* RbGaF4 (I-4m2), on the lattice of CsGaF4: PET-MAD-S 1.6 (machine-learned potential) bulk modulus B0 8 GPa
* Ba2LaAg3O7 (Pmmm), on the lattice of Ba2LaCu3O7: GGA-PBEsol (remark: doubtful) electronic density of states near the Fermi level (within about 0.4 eV) 0.125 states/eV per atom